Computed values

orthorhombic AgAl₇ (Pmmm) / PBEsol / bulk modulus 87 GPa
tetragonal AsSeO (I4/mmm) / HSE06 / lowest optical phonon frequency at Γ (imaginary shown as negative) -273.3 cm⁻¹
rhombohedral BaSiF₆ (R3̄) / HSE06 (remark: doubtful: it includes the strain energy of another functional's geometry) / formation energy from the elements -3.67 eV per atom; vs measured: BaSiF6 (R-3m): formation enthalpy = -2894 kJ/mol (298 K)
AgZn3InSe5 (P1) / r²SCAN / calculated Eg^dir 1.138 eV
tetragonal AuGaTe₂ (I4̄2d), lattice fixed to that of AuInTe₂ / SOGGA (remark: without LO-TO splitting) / highest-frequency Γ mode without LO–TO splitting 170 cm⁻¹
monoclinic MoAl (Cm), lattice fixed to that of VAl / HSE06 / calculated electronic band gap 0.00 eV
cubic TaV₃ (Fm3̄m) / OFR2 / formation energy from the elements 0.05 eV per atom
V2AlC (R3m) / PET-OMAD-S (machine-learned potential) / bulk modulus 169 GPa; vs measured: V2AlC (MAX 211): bulk modulus = 201 GPa (anvil cell compression)